Computed values

formula  space group  case  theory  remark  result
gaseous GeH3(iBu)  -  name: isobutylgermane  CCSD(T)//ωB97X-D3(BJ)  not checked against measurements  vertical ionization energy 10.41 eV; adiabatic IP 9.40 eV
titanium aluminide  P4/mmm  V_Ti–P complex, P coordinated by 7 Ti and 5 Al, one Al displaced from its site onto the Ti sublattice, vacancy formation energy included, P referenced to P2 gas and removed Ti to elemental Ti  RPBE on rescaled r2SCAN geometries  not checked against measurements; run without spin, though r2SCAN would give the crystal moments  solution energy without ZPE correction -0.98 eV; solution energy including r2SCAN zero-point energy -0.96 eV
(01-12) surface of α-AlF3 at its pentacoordinate site  -  reaction Al* + 3 F* + 2 CH3CN(g) → Al vacancy + AlF3(CH3CN)2(g) at a top Al atom (originally bonded to 5 F), A = 1.92 nm² per surface cell  rev-vdW-DF2//r2SCAN+rVV10  not checked against measurements  overall reaction energy per atom removed 3.03 eV
Hf0.5Zr0.5O2, tetragonal, S.G. P42/nmc, 6.25% of cation sites occupied by Sn  -  on a (111) polar-phase template at 0% epitaxial strain, in its own energetically favored orientation, one Hf15Zr15Sn2O64 quasirandom configuration  r2SCAN+rVV10  -  mean qB(Sn) 2.59 e; mean qB(Hf) 2.74 e; mean qB(Zr) 2.70 e; mean qB(O) -1.35 e
gas-phase reaction Hf(N(CH3)2)3Cp + cyclo[OSiH2OSiH2] → Hf(OSiH2OSiH2N(CH3)2)(N(CH3)2)2Cp  -  second reactant: a molecular model of a siloxane ring of two Si; surface modeled: silica  r2SCAN-D4//ωB97X-D3(BJ)  not checked against measurements  enthalpy of reaction at 298 K -196.4 kJ/mol
O2_i molecule in a-In-Ga-Zn-O at an In:Ga:Zn atomic ratio of 4:1:1  -  adjacent to a void, where the 0 charge state is a spin-triplet O2 molecule with one O coordinated to Zn at 2.33 Å and the other to no cation  HISS  a learned potential made the glass; not checked against measurements, and a related check on crystals missed; one site in one model  Ec − ε(0/2−) 0.80 eV; Ec − ε(0/−) 0.78 eV; Ec − ε(−/2−) 0.82 eV
interstitially incorporated H close to where the SiO2 film meets the Si(001) substrate in model 3  -  0.5 Å from interface 1 in a-SiO2, bonded to 1 Si for q = +1 and to 1 Si for q = -1  HISS  one site in one model; shallow levels aren't counted  charge state stable for all Fermi levels in the Si band gap 1 e
V_O near the SiO2/4H-SiC(11-20) interface  -  at a depth of 3.9 Å in amorphous SiO2 from interface 1, 2-fold coordinated by Si  HSE06  one site in one model; this method missed its lab check  a_iso (29Si, atom with the most spin, q = +1) -1238.1 MHz
low-density a-InGaZnO4 (ρ = 5.24 g/cm³)  -  In atom (bonded to 5 O; 3.56 Å from the defect) at interstitial H (charge -1; as H on metal; nearest metals Zn at 1.6 Å, Zn at 1.7 Å, Ga at 3.0 Å, In at 3.1 Å and Zn at 3.1 Å)  r²SCAN  not checked against measurements; a learned potential made the glass; usually not the lowest form at this charge; includes a lasting rearrangement of the glass; without the cell's charged background, about 0.2 eV higher per unit of positive charge; with the core hole its sign may differ  initial-state In 1s core-level binding energy shift relative to the In average in the defect-free film -0.75 eV; initial-state indium 1s core-electron binding energy minus that of the same atom without the defect -0.18 eV
an isolated pair of neutral Ga and Se atoms  -  lowest electronic state found, relative to the separate atoms  scalar-relativistic r2SCAN  not checked against measurements  pair interaction energy at an interatomic distance of 0.6 Å 934.5 eV; pair interaction energy at an interatomic distance of 0.7 Å 542.3 eV; pair interaction energy at an interatomic distance of 0.8 Å 304.1 eV; pair interaction energy at an interatomic distance of 0.9 Å 177.5 eV; pair interaction energy at an interatomic distance of 1 Å 107.8 eV; pair interaction energy at an interatomic distance of 1.1 Å 67.10 eV
gas-phase dissociation GeMe3(NHMe)⁺ → GeMe3⁺ + NHMe  -  -  ωB97M-V//ωB97X-D3(BJ)  not checked against measurements  fragmentation energy at 0 K 2.03 eV
amorphous In-Ga oxide (In:Ga = 1:1)  -  O atom (bonded to 1 In and 2 Ga; 3.46 Å from the defect) at an O vacancy holding one H (charge +1; as H on metal; the missing O was bonded to 4 In; nearest metals In at 2.2 Å, In at 2.3 Å, In at 2.4 Å, In at 2.5 Å and In at 3.7 Å)  HSE06 on r2SCAN geometries  such values missed their lab check; a learned potential made the glass  C_Q(¹⁷O) 5.15 MHz
reaction NiCp(NO)(g) + 2/3 Si3H8(g) → NiSi2(s) + CpH(g) + 13/6 H2(g) + NO(g)  -  -  ωB97M(2) with measured sublimation enthalpies and rev-vdW-DF2's formation energy of the solid  the same calculation in ωB97M-V missed its lab check  298 K reaction enthalpy -0.38 eV
reaction Ru(dmpd)2* + O* → Ru(CH3C(CH)CHC(CH2)CH3)(dmpd)* + OH* on Ru(0001)  -  dmpd: 2,4-dimethylpentadienyl  rev-vdW-DF2  this method missed its lab check; a lower path, on which other bonds change too, may exist  activation energy relative to the separately adsorbed reactants 1.14 eV
amorphous In-Ga-Zn oxide (In:Ga:Zn = 1:1:2)  -  O atom (neighbours Zn at 1.88 Å (which has 3 O), Zn at 1.98 Å (4 O), Zn at 2.07 Å (4 O), In at 2.17 Å (6 O); 3.48 Å from the defect) at an O vacancy holding one H (charge -1; as H on metal; the missing O was bonded to 2 In and 2 Zn; nearest metals In at 1.7 Å, Zn at 1.9 Å, Zn at 2.0 Å, Zn at 2.6 Å and Zn at 3.3 Å)  LAK on r2SCAN geometries  such values missed their lab check; a learned potential made the glass; it may ionize in a larger cell; metals trap two of the electrons, and in HSE06 such forms are almost never as stable as charge +1; includes a lasting rearrangement of the glass  C_Q(¹⁷O) 1.78 MHz; asymmetry ηQ of the quadrupole coupling tensor 0.42
the gas-phase dissociative ionization e⁻ + Si(iPr)F2 → Si(iPr)F⁺ + F + 2 e⁻  -  -  ωB97M-V//ωB97X-D3(BJ)  not checked against measurements  thermochemical onset at 0 K 13.31 eV